DFT results

fcc nickel(111) surface, film thickness 6.1 Å; PBE; mean NN distance 2.463 Å; film thickness measured between the outermost atomic centers 4.002 Å; shortest interatomic distance d<sub>min</sub> 2.463 Å
NiPtFe(11-20) surface (space group P3m1, no. 156), film thickness 4.0 Å; PBEsol; mean NN distance 2.411 Å; film thickness measured between the outermost atomic centers 2.653 Å; shortest interatomic distance d<sub>min</sub> 2.267 Å
AlInNSb(11-20) surface (space group R3m, no. 160), film thickness 5.8 Å; LDA; mean NN distance 2.086 Å; film thickness measured between the outermost atomic centers 4.882 Å; shortest interatomic distance d<sub>min</sub> 1.784 Å
Ag<sub>3</sub>Na<sub>2</sub>Cl<sub>5</sub>(010) surface (space group C2/m, no. 12), film thickness 7.9 Å; PBEsol; mean NN distance 2.568 Å; film thickness measured between the outermost atomic centers 6.451 Å; shortest interatomic distance d<sub>min</sub> 2.385 Å
zinc tin trioxide (ZnSnO<sub>3</sub>) (space group C2/m, no. 12), (001) face, film thickness 7.7 Å; PBE; mean NN distance 1.977 Å; film thickness measured between the outermost atomic centers 6.857 Å; shortest interatomic distance d<sub>min</sub> 1.897 Å
WSSe (space group R3m, no. 160), 2D form, number of layers: 2; PBE+D3(BJ); mean NN distance 2.454 Å; thickness d from the bottommost to the topmost atom 9.527 Å; mean interlayer spacing ⟨d⟩ 6.265 Å
L12 MnPt3 (space group Pm-3m), (111) surface, 6.7 Å film; LDA; mean NN distance 2.685 Å; film thickness measured between the outermost atomic centers 4.492 Å; shortest interatomic distance d<sub>min</sub> 2.665 Å
wolframite-type scandium orthotantalate(001) surface (space group P2/c, no. 13), film thickness 5.2 Å; PBE; mean NN distance 1.907 Å; film thickness measured between the outermost atomic centers 4.250 Å; shortest interatomic distance d<sub>min</sub> 1.836 Å
Na<sub>6</sub>SiTe(11-20) surface (space group P-6m2, no. 187), film thickness 13.3 Å; PBE; mean NN distance 3.008 Å; film thickness measured between the outermost atomic centers 12.53 Å; shortest interatomic distance d<sub>min</sub> 2.911 Å
CsCNO(100) surface (space group Pnma, no. 62), film thickness 11.7 Å; PBEsol; mean NN distance 1.670 Å; film thickness measured between the outermost atomic centers 10.86 Å; shortest interatomic distance d<sub>min</sub> 1.200 Å
Fe4CoPt5 (space group P4/mmm), (110) surface, 5.7 Å film; PBEsol; mean NN distance 2.618 Å; film thickness measured between the outermost atomic centers 3.751 Å; shortest interatomic distance d<sub>min</sub> 2.571 Å
SnHfSe<sub>4</sub>(001) surface (space group I4<sub>1</sub>/a, no. 88), film thickness 6.9 Å; PBEsol; mean NN distance 2.616 Å; film thickness measured between the outermost atomic centers 6.120 Å; shortest interatomic distance d<sub>min</sub> 2.600 Å
Sn<sub>4</sub>Cu<sub>3</sub>Au(10-10) surface (space group P-3m1, no. 164), film thickness 3.6 Å; PBEsol; mean NN distance 2.569 Å; film thickness measured between the outermost atomic centers 2.066 Å; shortest interatomic distance d<sub>min</sub> 2.514 Å
As<sub>4</sub>P<sub>3</sub>Br<sub>3</sub> (space group Cm, no. 8), 2D form, thickness 1 layer; PBE+D3(BJ); mean NN distance 2.496 Å; thickness d from the bottommost to the topmost atom 4.221 Å; a-axis lattice constant 3.602 Å; unit-cell edge length b 24.07 Å
Pt<sub>2</sub>GeSi(100) surface (space group Pmn2<sub>1</sub>, no. 31), film thickness 7.3 Å; PBEsol; mean NN distance 2.401 Å; film thickness measured between the outermost atomic centers 5.832 Å; shortest interatomic distance d<sub>min</sub> 2.338 Å
PtIrSi<sub>2</sub>(100) surface (space group Pmn2<sub>1</sub>, no. 31), film thickness 7.1 Å; r2SCAN; mean NN distance 2.337 Å; film thickness measured between the outermost atomic centers 5.221 Å; shortest interatomic distance d<sub>min</sub> 2.296 Å
Ag<sub>2</sub>Pt<sub>3</sub>(001) surface (space group C2/m, no. 12), film thickness 4.5 Å; r2SCAN; mean NN distance 2.709 Å; film thickness measured between the outermost atomic centers 3.752 Å; shortest interatomic distance d<sub>min</sub> 2.671 Å
Al<sub>4</sub>PAs<sub>2</sub>Sb(010) surface (space group Cm, no. 8), film thickness 4.1 Å; PBEsol; mean NN distance 2.391 Å; film thickness measured between the outermost atomic centers 3.108 Å; shortest interatomic distance d<sub>min</sub> 2.301 Å
magnesium tin nitride (MgSnN<sub>2</sub>) (space group R3m, no. 160), (11-20) face, film thickness 5.1 Å; PBEsol; mean NN distance 1.992 Å; film thickness measured between the outermost atomic centers 3.539 Å; shortest interatomic distance d<sub>min</sub> 1.936 Å
ZnCdSe<sub>2</sub>(11-20) surface (space group P3m1, no. 156), film thickness 8.3 Å; r2SCAN; mean NN distance 2.463 Å; film thickness measured between the outermost atomic centers 6.932 Å; shortest interatomic distance d<sub>min</sub> 2.377 Å
orthorhombic magnesium germanium nitride(100) surface, film thickness 13.7 Å; PBEsol; mean NN distance 1.877 Å; film thickness measured between the outermost atomic centers 12.11 Å; shortest interatomic distance d<sub>min</sub> 1.757 Å
LaSr, (11-20)-oriented film, approximately 12 Å thick, with Ba on the outermost Sr sites; PBEsol; mean NN distance 3.588 Å; thickness d from the bottommost to the topmost atom 10.87 Å; separation between a replacement atom and the closest atom in the rest of the thin film 3.970 Å
SnSiO<sub>4</sub>(001) surface (space group P-42<sub>1</sub>m, no. 113), film thickness 11.9 Å; PBEsol; mean NN distance 1.857 Å; film thickness measured between the outermost atomic centers 10.36 Å; shortest interatomic distance d<sub>min</sub> 1.775 Å
CoCuSi4 (space group R-3m), (11-20) surface, 3.8 Å film; PBEsol; mean NN distance 2.314 Å; film thickness measured between the outermost atomic centers 2.312 Å; shortest interatomic distance d<sub>min</sub> 2.290 Å